Q: What does DFT (r2SCAN) give for FeNi2 in Cmcm?
A: The C_abs/V of a small sphere in water (400–700 nm) is 14 μm²/μm³ and the C_abs/V of a small sphere in water (700–1350 nm) is 4.1 μm²/μm³.

Task: estimate the DFT (r2SCAN) result for InNdRh in P-62m.
Answer: C11 132 GPa, C12 80.0 GPa, C13 83.8 GPa, C33 126 GPa and C44 44.0 GPa

Task: estimate the r2SCAN+U+rVV10 result for CeCl6TlV in P-31c.
Answer: ΔE_hull 75 meV atom⁻¹ and density 3.71 g/cm3

Task: estimate the DFT (r2SCAN) result for Cu4GaIn in F-43m (remark: metallic, and in good metals electrons carry most of the heat).
Answer: K/μ 2.45, P-wave velocity VP 4.64 km/s, speed of sound (transverse waves) 2.39 km/s, average sound velocity 2.67 km/s, ΘD 332 K and glass limit of κ_lat 0.91 W/mK

Task: estimate the GW (G0W0@r2SCAN) result for Mg2ZnN2 in I4/mmm.
Answer: calculated minimum direct energy gap 1.68 eV, spectral weight of the quasiparticle peak at the VBM 0.73, QP renormalization factor Z_CBM 0.79, calculated band gap including spin-orbit coupling 1.61 eV and calculated minimum direct band gap with spin-orbit coupling 1.68 eV

Q: What does DFT (r2SCAN) give for CuTe2Ti in P2_1/m?
A: The average Cu Bader charge is 0.15 e, the average Ti Bader charge is 1.40 e and the average Te Bader charge is -0.77 e.

Q: What does hybrid DFT (HSE06) give for C10H13ClO2 in P2_1?
A: The calculated minimum direct energy gap is 4.70 eV and the calculated band gap including spin-orbit coupling is 4.69 eV.

Q: What does DFT (r2SCAN) give for Au4Ba5Zn in P4/mmm?
A: The bulk modulus K is 33 GPa.

Task: estimate the DFT (r2SCAN) result for RhSi2Y3 in Pnma.
Answer: Js 0.041 T and spin polarization ratio at the Fermi level 40 %

Q: What does DFT (r2SCAN) give for Mn3MoN in Pm-3m?
A: The electric field gradient (EFG) Vzz at molybdenum nuclei is 1.50 ×10²¹ V/m², the η of the EFG at Mo is 0.00, the magnitude of the Mo quadrupole coupling constant is 0.800 MHz, the highest zero-field quadrupole resonance frequency of the Mo nuclei is 0.240 MHz, the electric field gradient (EFG) Vzz at manganese nuclei is -3.13 ×10²¹ V/m² and the η of the EFG at Mn is 0.00.

Q: What does DFT (r2SCAN) give for HoPdAl in Pnma?
A: The plasma energy ħω_p is 3.58 eV, the r.m.s. Fermi speed is 4.83 ×10⁵ m/s, the bulk resistivity × electron mean free path is 19.8 ×10⁻¹⁶ Ω m², the minimum unscreened plasma frequency is 2.81 eV, the maximum plasma frequency is 4.10 eV and the figure of merit ρλ along the optimal transport axis is 15.9 ×10⁻¹⁶ Ω m².

Q: What does DFT (r2SCAN) give for O6Se2Th in Pna2_1?
A: The E_form is -1.97 eV per atom.

Task: estimate the DFT (r2SCAN) result for C3Nb4 in R3m.
Answer: optical reflectivity R at 450 nm 47 %, optical reflectivity R at 550 nm 52 %, optical reflectivity R at 633 nm 56 % and optical reflectivity R at 650 nm 57 %

Task: estimate the r2SCAN+U result for FrNiAlF6 in Imma.
Answer: electric field gradient (EFG) Vzz at francium nuclei 1.98 ×10²¹ V/m², η of the EFG at Fr 0.85, electric field gradient (EFG) Vzz at nickel nuclei -3.58 ×10²¹ V/m², η of the EFG at Ni 0.02, magnitude of the Ni quadrupole coupling constant 14.0 MHz and highest zero-field quadrupole resonance frequency of the Ni nuclei 7.00 MHz

Q: What does DFT (r2SCAN) give for Ba4O5Sr in I4/m?
A: The me* (DOS) is 1.1 m₀, the effective DOS Nc (T = 300 K) is 2.9e+19 cm^-3, the energy separation to the next conduction band is 0.61 eV, the effective mass of holes is 1.0 m₀, the DOS effective mass m*_DOS (holes) is 2.4 m₀ and the Nv at 300 K is 9.5e+19 cm^-3.

Task: estimate the DFT (r2SCAN) result for AgAlBa2Zn6 in C2/m.
Answer: interband contribution to ε2 at 0.5 eV 80, interband contribution to ε2 at 0.75 eV 55, interband contribution to ε2 at 1 eV 46, interband contribution to ε2 at 1.25 eV 36, interband contribution to ε2 at 1.5 eV 31 and interband contribution to ε2 at 2 eV 16